First-principles data

Mg3PtAl3Si2 in P-62m / r2SCAN / resistivity times mean free path along worst axis 25.9 ×10⁻¹⁶ Ω m²